Simulation summary

TiCo [Pm-3m], (110) surface, 4.1 Å thick film by PBEsol (remark: doubtful) -> magnetization M 0.00 Bohr magnetons per atom
Fe3CoNi2 [Pmmm] by PET-OMat-S (machine-learned potential) -> shear modulus (VRH average) 62.76 GPa, VRH Young's modulus 166.2 GPa
ordered ZnTe0.75Se0.25 [P-43m] by MACE-MPA-0 (machine-learned potential) -> volume per atom 28.3 Å3/atom
TaGa2Al [I-4m2], (100) surface, 7.6 Å thick film by PBEsol -> workfunction 4.51 eV